formula & space group & theory & remark & alloy formation enthalpy from the C2/m parent compounds Au$_8$Ga$_2$Sb and Ag$_8$Ga$_2$Sb [meV atom⁻¹] \\
\hline
Ga$_2$AuAg$_7$Sb & Cm, monoclinic & DFT (LDA) & doubtful & -10.28 \\